First-principles data

According to DFT (LDA), Hf3Zr3C2N2 (Pm) (1 + 1 superlattice) has a mean Zr–neighbor distance (3 nearest neighbors) of 2.255 Å and a mean Hf–neighbor distance (3 nearest neighbors) of 2.237 Å.